{"compound": "Ta8N", "space_group": "P42/mnm", "method": "r2SCAN meta-GGA", "N(E) within ~0.4 eV of E_F [states/eV per atom]": 0.753, "arithmetic mean of the Voigt and Reuss shear moduli [GPa]": 82.24, "E_Hill [GPa]": 220.0, "c11 [GPa]": 352.8, "c12 [GPa]": 140.3, "c13 [GPa]": 180.8}
{"compound": "La2IrO5", "space_group": "I4/m", "system": "-0.8% biaxial strain in the (100) plane", "method": "optB88-vdW", "N(E) within ~0.4 eV of E_F [states/eV per atom]": 0.594}
{"compound": "Ga4Al2N3AsP2", "space_group": "R3", "system": "+2.4% biaxial strain in the (0001) plane, other dimensions held", "method": "HSE06 hybrid DFT", "N(E) within ~0.4 eV of E_F [states/eV per atom]": 0.047}
{"compound": "Hf3ZrC2", "space_group": "Pm", "method": "r2SCAN meta-GGA", "N(E) within ~0.4 eV of E_F [states/eV per atom]": 0.533, "energy relative to the ordered R-3m structure [meV per atom]": -0.087}
{"compound": "Co3Ni3Al5Ge", "space_group": "Cmm2", "method": "r2SCAN meta-GGA", "N(E) within ~0.4 eV of E_F [states/eV per atom]": 0.325, "spin polarization near E_F [%]": 11.56, "maximum atom-resolved spin moment [Bohr magnetons]": 0.877}
{"compound": "W2TiMoTe8", "space_group": "P3m1", "system": "+1.6% uniaxial strain along [1-100]", "method": "DFT-LDA", "N(E) within ~0.4 eV of E_F [states/eV per atom]": 0.281}
{"compound": "Mg3CdHf4Pd6", "space_group": "Pm", "method": "r2SCAN meta-GGA", "remark": "doubtful: the average over energy may be far from the value at the Fermi level itself, and can even change the other way", "N(E) within ~0.4 eV of E_F [states/eV per atom]": 0.590}
{"compound": "Ba3FeRuO8", "space_group": "R3m", "method": "r2SCAN meta-GGA", "N(E) within ~0.4 eV of E_F [states/eV per atom]": 0.381, "spin polarization near E_F [%]": 3.53, "maximum atom-resolved spin moment [Bohr magnetons]": 2.922}
{"compound": "MnAu2In", "space_group": "Pmmm", "method": "HSE06 hybrid DFT", "N(E) within ~0.4 eV of E_F [states/eV per atom]": 0.293, "maximum atom-resolved spin moment [Bohr magnetons]": 4.470}
{"compound": "Ir12Co2Ni", "space_group": "I4/m", "system": "-0.8% biaxial strain in the (001) plane", "method": "rMS-RPBEl", "N(E) within ~0.4 eV of E_F [states/eV per atom]": 0.976, "spin polarization near E_F [%]": -1.15, "maximum atom-resolved spin moment [Bohr magnetons]": 1.646}
{"compound": "B6PN3Sb2", "space_group": "P3m1", "method": "DFT (PBEsol)", "N(E) within ~0.4 eV of E_F [states/eV per atom]": 0.203}
{"compound": "Mn3B", "space_group": "I-42m", "method": "r2SCAN meta-GGA", "N(E) within ~0.4 eV of E_F [states/eV per atom]": 1.124}
{"compound": "Al3P2As", "space_group": "C2/c", "method": "HSE03", "N(E) within ~0.4 eV of E_F [states/eV per atom]": 0.283}
{"compound": "IrCo2Pt2", "space_group": "P4/n", "system": "on the lattice of IrCo2Ni2", "method": "DFT (PBEsol)", "N(E) within ~0.4 eV of E_F [states/eV per atom]": 1.220, "spin polarization near E_F [%]": 0.85, "maximum atom-resolved spin moment [Bohr magnetons]": 0.817}
{"compound": "NbW3S3Se5", "space_group": "P3m1", "system": "+2% biaxial strain in the (0001) plane", "method": "GFN1-xTB (tight binding)", "remark": "doubtful: it relaxed to a cell whose proportions differ from the given one's by over 8%", "N(E) within ~0.4 eV of E_F [states/eV per atom]": 0.340, "E(ε) − E(0) [meV per atom]": 8.433, "average in-plane stress (σ_xx + σ_yy)/2 (tensile > 0) [GPa]": 3.618}
{"compound": "Y5Nb2O12", "space_group": "C2/m", "system": "-1% biaxial strain in the (001) plane", "method": "r2SCAN meta-GGA", "N(E) within ~0.4 eV of E_F [states/eV per atom]": 0.077, "E(ε) − E(0) [meV per atom]": 2.792, "average in-plane stress (σ_xx + σ_yy)/2 (tensile > 0) [GPa]": -3.123}
{"compound": "MnFe8Pt3", "space_group": "P2/m", "method": "OFR2", "remark": "not the ground state", "N(E) within ~0.4 eV of E_F [states/eV per atom]": 0.967, "spin polarization near E_F [%]": -38.61, "maximum atom-resolved spin moment [Bohr magnetons]": 3.166}
{"compound": "VS", "space_group": "Cmcm", "method": "DFT (PBEsol)", "N(E) within ~0.4 eV of E_F [states/eV per atom]": 0.732}
{"compound": "Pb2CdSnTe4", "space_group": "Cccm", "method": "r2SCAN meta-GGA", "N(E) within ~0.4 eV of E_F [states/eV per atom]": 0.073}
{"compound": "Nb11Ru", "space_group": "Immm", "method": "DFT (PBEsol)", "N(E) within ~0.4 eV of E_F [states/eV per atom]": 1.088}
{"compound": "triclinic CuWO4", "method": "SCAN", "N(E) within ~0.4 eV of E_F [states/eV per atom]": 0.348}
{"compound": "W3AgO8", "space_group": "C2/m", "system": "on the lattice of Cr3AgO8", "method": "DFT (PBEsol)", "N(E) within ~0.4 eV of E_F [states/eV per atom]": 0.324}
{"compound": "Nb15In", "space_group": "Pm-3m", "method": "vdW-DF2", "N(E) within ~0.4 eV of E_F [states/eV per atom]": 1.134}
{"compound": "Zn5Ir6Al", "space_group": "Immm", "system": "+2% uniaxial strain along [100], other dimensions held", "method": "vdW-DF", "N(E) within ~0.4 eV of E_F [states/eV per atom]": 0.707}
{"compound": "Mn3C", "space_group": "Pnma", "method": "BEEF-vdW", "N(E) within ~0.4 eV of E_F [states/eV per atom]": 1.168}
{"compound": "CoNiIn12", "space_group": "I4/mmm", "system": "+1.5% biaxial strain in the (110) plane, other dimensions held", "method": "r2SCAN meta-GGA", "N(E) within ~0.4 eV of E_F [states/eV per atom]": 0.549, "average in-plane stress (σ_xx + σ_yy)/2 (tensile > 0) [GPa]": 1.747}
{"compound": "Mn3PtPdNi7", "space_group": "Pmmm", "system": "at 6 GPa", "method": "DFT (PBEsol)", "N(E) within ~0.4 eV of E_F [states/eV per atom]": 1.078, "spin polarization near E_F [%]": 10.20, "maximum atom-resolved spin moment [Bohr magnetons]": 3.136}
{"compound": "FePt3Pd12", "space_group": "P4/mmm", "system": "at 2.5 GPa", "method": "DFT (PBEsol)", "N(E) within ~0.4 eV of E_F [states/eV per atom]": 1.402, "spin polarization near E_F [%]": -7.76, "maximum atom-resolved spin moment [Bohr magnetons]": 3.251}
{"compound": "Pd5AuAgIn5", "space_group": "Cm", "method": "r2SCAN meta-GGA", "N(E) within ~0.4 eV of E_F [states/eV per atom]": 0.366}
{"compound": "ZrSn3Te8", "space_group": "Cm", "method": "r2SCAN+D3(BJ)", "N(E) within ~0.4 eV of E_F [states/eV per atom]": 0.427}
{"compound": "Cr3FeCo4", "space_group": "Fmm2", "method": "DFT (PBEsol)", "N(E) within ~0.4 eV of E_F [states/eV per atom]": 1.057}
{"compound": "La2PdPtGa4Al8", "space_group": "I4/mmm", "method": "r2SCAN+rVV10", "N(E) within ~0.4 eV of E_F [states/eV per atom]": 0.204}